Calculated properties

Q: What does r2SCAN and r2SCAN+rVV10 give for Li2SnSe3 (space group Cc)?
A: The high-frequency dielectric constant ε_∞ is 5.20, the ε_ion is 2.83, the n is 2.28, the birefringence Δn is 0.110, the below-gap reflectance is 0.152 and the electronic dipole polarizability is 21.1 Å³ per formula unit.